With PET-OMAD-S (machine-learned potential), we obtain for rhombohedral ordered PtSi0.75Ge0.25 in R3m (remark: without LO-TO splitting) a highest-frequency Γ mode without LO–TO splitting of 332 cm⁻¹.

Calculations on tetragonal SrCs2F4 in I4/mmm with PBEsol (remark: without LO-TO splitting) yield a highest-frequency Γ mode without LO–TO splitting of 360 cm⁻¹.

With MACE-MPA-0 (machine-learned potential), we obtain for orthorhombic WTaCN in Pmn21 (remark: doubtful: it relaxed to a cell whose proportions differ from the given one's by over 8%; without LO-TO splitting) a highest-frequency Γ mode without LO–TO splitting of 545 cm⁻¹.

Calculations on GeH3Cl in Cmc21 (at 4 GPa) with HSE06+D3 (remark: without LO-TO splitting) yield a highest-frequency Γ mode without LO–TO splitting of 2284 cm⁻¹.

Calculations on monoclinic WO3 in P21/c (-3% uniaxial strain along [100]) with PBEsol (remark: without LO-TO splitting) yield a highest-frequency Γ mode without LO–TO splitting of 1060 cm⁻¹.

Calculations on tetragonal Mg2CuPd in P4/mmm with HSE06 (remark: without LO-TO splitting) yield a highest-frequency Γ mode without LO–TO splitting of 281 cm⁻¹.

Calculations on tetragonal NbLiK2O4 in I-4 with MACE-MPA-0 (machine-learned potential) (remark: doubtful: it relaxed to a cell whose proportions differ from the given one's by over 8%; without LO-TO splitting) yield a highest-frequency Γ mode without LO–TO splitting of 765 cm⁻¹.

Calculations on orthorhombic Al3ScInSb5 in Imm2 with PET-OMat-S (machine-learned potential) (remark: without LO-TO splitting) yield a highest-frequency Γ mode without LO–TO splitting of 315 cm⁻¹.

With PET-MAD-S 1.6 (machine-learned potential), we obtain for hexagonal GaPtZr in P63/mmc (-0.75% uniaxial strain along [11-20]) (remark: without LO-TO splitting) a highest-frequency Γ mode without LO–TO splitting of 252 cm⁻¹.

With r2SCAN+D3(BJ), we obtain for orthorhombic AgHS in Aem2 (-0.75% biaxial strain in the (100) plane) (remark: doubtful: it relaxed to a cell whose proportions differ from the given one's by over 8%; without LO-TO splitting) a highest-frequency Γ mode without LO–TO splitting of 2428 cm⁻¹.

With PBEsol, we obtain for Sc2Ge2S7 in C2/m (remark: without LO-TO splitting) a highest-frequency Γ mode without LO–TO splitting of 442 cm⁻¹.

Calculations on rhombohedral Pd2BaSb in R-3m with PBEsol (remark: without LO-TO splitting) yield a highest-frequency Γ mode without LO–TO splitting of 186 cm⁻¹.

Calculations on GaAlPAs in R3m with PBEsol (remark: without LO-TO splitting) yield a highest-frequency Γ mode without LO–TO splitting of 423 cm⁻¹.

Calculations on rhombohedral elemental fluorine in R-3m (at 2 GPa) with vdW-DF-cx (remark: without LO-TO splitting) yield a highest-frequency Γ mode without LO–TO splitting of 955 cm⁻¹.

With r²SCAN, we obtain for rhombohedral MoMgF6 in R-3 (remark: doubtful: it relaxed to a cell whose proportions differ from the given one's by over 8%; without LO-TO splitting) a highest-frequency Γ mode without LO–TO splitting of 651 cm⁻¹.

Calculations on triclinic CuCs3F6 in P-1 (at 6 GPa) with HSE06 (remark: without LO-TO splitting) yield a highest-frequency Γ mode without LO–TO splitting of 548 cm⁻¹.

With r²SCAN, we obtain for rhombohedral Ga4CdAs4Se in R3m (remark: without LO-TO splitting) a highest-frequency Γ mode without LO–TO splitting of 273 cm⁻¹.

With EAM (force field), we obtain for rhombohedral Ni2PdCo in R3m (+1.2% biaxial strain in the (0001) plane) (remark: without LO-TO splitting) a highest-frequency Γ mode without LO–TO splitting of 291 cm⁻¹.

With r²SCAN, we obtain for monoclinic ordered Cs0.5Rb0.5AgBr0.5Cl1.5 in Cm (remark: without LO-TO splitting) a highest-frequency Γ mode without LO–TO splitting of 213 cm⁻¹.

With PBEsol, we obtain for orthorhombic TiAg2Cs2S4 in C222 (remark: without LO-TO splitting) a highest-frequency Γ mode without LO–TO splitting of 409 cm⁻¹.

Calculations on Y5AlN6 in Cmmm (on the lattice of Sc5AlN6) with PBEsol (remark: without LO-TO splitting) yield a highest-frequency Γ mode without LO–TO splitting of 723 cm⁻¹.

With PET-OMat-S+D3(BJ) (machine-learned potential), we obtain for trigonal SnHfS4 in P3m1 (+1.5% uniaxial strain along [1-100]) (remark: without LO-TO splitting) a highest-frequency Γ mode without LO–TO splitting of 352 cm⁻¹.

With PBEsol, we obtain for rock-salt TiC in Fm-3m (remark: without LO-TO splitting) a highest-frequency Γ mode without LO–TO splitting of 541 cm⁻¹.

With r2SCAN+D3(BJ)-ATM, we obtain for NaBiTi2O6 in Imm2 (on the lattice of NaBiHf2O6) (remark: without LO-TO splitting) a highest-frequency Γ mode without LO–TO splitting of 783 cm⁻¹.